First-principles data

[r2SCAN meta-GGA] MgRh2Al (space group No. 123), (110)-oriented surface, 4.2 Å film: calculated Eg = 0.00 eV
[DFT-LDA] Ti6CoCu5 (space group No. 35), (010)-oriented surface, 6.5 Å film: electronic DOS in a window of about ±0.2 eV centered on the Fermi energy = 0.873 states/eV per atom
[DD-RSH-CAM] β′-MoO3: calculated largest eigenvalue gap in the neighborhood of the Fermi level = 3.565 eV, calculated energy separation between the highest filled and lowest empty states = 3.565 eV; vs measured: MoO3 (Pnma): band gap 2.9 eV (direct)
[DFT (PBEsol)] MgYAuCu, (110)-oriented film, about 7 Å thick, with Ag for the outermost Au: mean NN distance = 2.814 Å, out-of-plane distance between the outermost atoms = 4.827 Å, distance from a substituted site to the nearest host atom in the film = 2.862 Å
[DFT (PBEsol)] ordered Ta0.8Nb0.2W (space group No. 65): compression modulus = 259 GPa
[r2SCAN+SOC] AgGaSe2 (space group No. 33) (remark: doubtful: it includes the strain energy of another functional's geometry): formation enthalpy = -0.54 eV per atom; vs measured: AgGaSe2 (I-42d): formation enthalpy -239.4 kJ/mol (298 K, EMF)
[TM] Mo6Ni7 (space group R-3m) (remark: doubtful: it includes the strain energy of another functional's geometry): formation enthalpy = -0.03 eV per atom
[r2SCAN+D3(BJ)-ATM] PtOF2, sheet: EA = 8.24 eV
[r2SCAN+D3(BJ)] Ga3AlBAs5 (space group Cm), (010) surface, 3.9 Å film: EA = 3.71 eV
[SevenNet-0+D3(BJ) (machine-learned potential)] BaYNO (space group No. 29): formation enthalpy = -2.10 eV per atom
[DFT-LDA] Zn3SSe2 (space group Cc), (010) surface, 5.9 Å film: calculated Eg (direct) = 1.922 eV
[SevenNet-0 (machine-learned potential)] CsClF6 (space group No. 148): atomic volume = 18.2 Å³ per atom
[r2SCAN+SOC] Si3CSn2 (space group No. 8), (010)-oriented surface, 3.8 Å film: EA = 4.12 eV
[r2SCAN meta-GGA] Au5Cu, (100)-oriented film, about 10 Å thick (remark: doubtful): electronic DOS in a window of about ±0.2 eV centered on the Fermi energy = 0.337 states/eV per atom
[r2SCAN-L] Sc2CoSi2 (space group No. 127) (remark: doubtful: it includes the strain energy of another functional's geometry): formation enthalpy = -0.70 eV per atom
[r2SCAN+SOC] TiSbTe (space group No. 71): calculated Eg = 0.00 eV
[N12] MoSCl3 (space group P-1): calculated largest eigenvalue gap in the neighborhood of the Fermi level = 0.541 eV, calculated energy separation between the highest filled and lowest empty states = 0.541 eV
[DFT (PBEsol)] Zn6SeTe5 (space group No. 6), neutral V_Zn center (site 1 of 6), 24-atom cell: calculated largest eigenvalue gap in the neighborhood of the Fermi level = 1.336 eV, calculated energy separation between the highest filled and lowest empty states = 0.000 eV
[optB86b-vdW] TiRh2 (space group No. 62) (remark: doubtful: it includes the strain energy of another functional's geometry): formation enthalpy = -0.73 eV per atom
[r2SCAN meta-GGA] Ra2TeF2 (space group No. 139), (100)-oriented surface, 4.4 Å film: mean NN distance = 2.790 Å, vertical distance between the film's topmost and bottommost nuclei = 3.966 Å, minimum atomic pair distance r_min = 2.627 Å
[r2SCAN meta-GGA] Ta2Fe3Co (space group No. 194), (10-10)-oriented surface, 8.1 Å film: net magnetization = 1.46 μB/atom
[optPBE-vdW] Mn2CoPtNi2Al2 (space group No. 115), neutral Al_Pt center, 32-atom cell: electronic DOS in a window of about ±0.4 eV centered on the Fermi energy = 0.539 states/eV per atom, spin polarisation near the Fermi level = 1.85 %, total magnetization of the cell = 32.07 μ_B, maximum site-projected spin moment = 3.160 μ_B
[DFT (PBEsol)] Y4N3 (space group No. 166): atomic volume = 16.9 Å³ per atom
[HSE06 hybrid DFT] CsICl6 (space group No. 166), (11-20)-oriented surface, 5.0 Å film: calculated Eg = 3.05 eV